First-principles data

r²SCAN ΔSCF run on monoclinic HZO (space group Pc, no. 7), H interstitial, polar orthorhombic phase, Hf and Zr in alternate (001) planes, charge +1, atom: Hf with 7 O at 2.08 to 2.19 Å and 1 H at 2.46 Å, 2.5 Å from the defect (remark: such values missed their lab check, which had only other elements; the frozen core may make Hf's shifts 10 to 20% too large) finished: Hf 4f XPS chemical shift relative to the defect-free host = 0.25 eV, initial-state Hf 4f binding-energy shift with respect to the pristine crystal = 0.23 eV, final-state contribution to the Hf 4f core-level shift relative to the perfect crystal = 0.02 eV
PBEsol ΔSCF on r²SCAN geometries run on TiN(001)–amorphous HfO2–TiN(001) junction with O added at an areal density of 5.2 nm⁻², Hf atom (bonded to 7 O at 2.03 to 2.82 Å; 3.0 Å from the defect's centre; 2.8 Å into the amorphous HfO2 from the electrode's outer plane) at F on N's site (in the electrode's outer plane) in a stack (remark: atoms' shifts narrowly missed their lab check; one small model of the interface; the stack has a lower, rebuilt form; includes a wider rearrangement of the stack; atoms move off their sites; the frozen core made Hf's shifts 21% too large in test molecules) finished: Hf 4f binding energy shift with respect to the same atom without the defect = 0.01 eV, initial-state contribution to the Hf 4f core-level shift relative to the same atom without the defect = 0.10 eV, final-state relaxation contribution to the Hf 4f BE shift vs. the same atom with no defect = -0.09 eV
HSE06 ΔSCF on r²SCAN geometries run on monoclinic hafnia (space group P21/c, no. 14), Ag substitutional on Hf, charge -3, atom: Hf with 7 O at 1.93 to 2.33 Å, 3.9 Å from the defect (remark: such values missed their lab check, which had only other elements; the frozen core may make Hf's shifts 10 to 20% too large) finished: Hf 4f XPS chemical shift relative to the defect-free host = -0.90 eV
PBEsol ΔSCF on HSE06 geometries run on HfO2 (monoclinic, (001) orientation) on SiO2 (amorphous), Hf atom (bonded to 5 O at 2.05 to 2.23 Å and 1 Si at 2.75 Å; 2.0 Å from the defect's centre; 1.2 Å into the monoclinic HfO2 from the interface) at an O vacancy (charge -1; spin moment 1 μB; 0.5 Å into the monoclinic HfO2 from the interface) in a stack (remark: atoms' shifts narrowly missed their lab check; one small model of the interface; the mean of any spin-split line; the frozen core made Hf's shifts 21% too large in test molecules) finished: shift in the hafnium 4f binding energy from its average in the interior of the monoclinic HfO2 in the structure without the defect = -1.19 eV